mTASK gives tetragonal MgCdGe2As4 in I-4 a calculated bandgap energy of 1.36 eV.
MGGAC predicts that MgVO2 in C2/m has a calculated bandgap energy of 1.90 eV.
HISS gives monoclinic Pb2CrSbO6 in C2/m a calculated bandgap energy of 3.61 eV.
DD-r2SCANH gives monoclinic SrBiBS4 in C2/m (biaxial ε∥ = +1.2%, (100) plane) a calculated bandgap energy of 3.01 eV.
r2SCAN-L gives tetragonal Ti4ZrN4 in I4/m (biaxial ε∥ = -3%, (001) plane) a calculated bandgap energy of 0.00 eV.
HSE gives monoclinic CsRbPb2F6 in Pm a calculated bandgap energy of 5.30 eV.
DD-RSH-CAM gives rhombohedral Ga4Al3PAs6 in R3m a calculated bandgap energy of 1.91 eV.
HSE predicts that tetragonal In4Ge2TeS in I-4 has a calculated bandgap energy of 0.39 eV.